DFT results

Formula	Symmetry	System	Functional	Remark	Result	experiment
InGaNSb	R3m	-1% biaxial strain in the (0001) plane	DFT (PBE)	doubtful	average Fermi velocity 4.311 10⁵ m/s; strain energy Es 2.080 meV per atom	-
EuO (europium(II) oxide)	Fm3̄m	-	DFT (PBE)	-	average Fermi velocity 1.364 10⁵ m/s; largest local magnetic moment (spin contribution) 6.572 μB	ordered moment = 6.9 μB (rock salt, for Eu)
L11 CuPt	R-3m	-	DFT (PBE)	-	average Fermi velocity 7.630 10⁵ m/s	-
CuNi	R3̄m	on the lattice of PdNi	PW91	-	average Fermi velocity 3.019 10⁵ m/s; largest local magnetic moment (spin contribution) 0.308 μB	-
Hg3Sn	C2/m	-	WC	-	average Fermi velocity 10.64 10⁵ m/s	-
HfZrCSe	R3m	-	WC	doubtful	average Fermi velocity 5.439 10⁵ m/s	-
Ga₃Li	Pm3̄m	-1.6% biaxial strain in the (111) plane	DFT (PBE)	doubtful	average Fermi velocity 11.65 10⁵ m/s	-
Ni₂NH	P4̄m2	-	DFT (PBEsol)	-	average Fermi velocity 1.793 10⁵ m/s	-